Computed values

With DFT-r2SCAN, we obtain for Zr₄NiS₈ (space group F-43m) a heat of formation of -1.6 eV/atom.
Calculations on CoHgF₈ (space group C2/m) with r²SCAN+U yield a magnetic moment of 0.3 μB/atom.
Calculations on Tl2PbTe2 (space group R3m) with DFT-HSE06 yield a calculated lowest direct bandgap of 0.68 eV.
Calculations on Al₂EuCeO₆ (space group Fm-3m) with DFT-PBE yield a shear modulus G of 125.2 GPa and a Young's modulus (Y) of 308 GPa.
Calculations on BiCaNa (space group P6₃/mmc) with DFT-PBE yield a volume of 30 Å3/atom.
With DFT-r2SCAN, we obtain for RuCo₂CaB₂ (space group Cmmm) a heat of formation of -0.2 eV/atom.
Calculations on MnNaSi (space group P4/nmm) with DFT-r2SCAN (remark: the magnetic order is undecided) yield a magnetic moment of 0.0 μB/atom.
Calculations on copper dichromate (space group P2₁) (element: Li) with r²SCAN+U yield a calculated electronic band gap with the voids filled by Li atoms of 0.73 eV.
With r²SCAN+rVV10, we obtain for RbNiO2 (space group Cmcm) (remark: the magnetic order is undecided) a max. atomic moment of 0.64 μB and a saturation magnetisation μ_0M_s of 0.00 T.
Calculations on Cs2LiLaBi2 (space group Ibam) (no spin) with DFT-r2SCAN yield a volume of 45 Å3/atom.
Calculations on Mn₂CaTeCl₄ (space group P-3m1) with PBE+U yield a calculated E_gap of 1.7 eV.
Calculations on LiV2O4 (space group Fd-3m) (u: 2.5, j: 0.3, double counting: following, kelvin: 600) with PBEsol+DMFT at 600 K with U = 2.5 eV and J = 0.3 eV yield a smaller of the magnetic-ion shares of the valence and conduction band edge states in DMFT, taken as 0 when no gap exists or a wide band sets it of 0.0 %.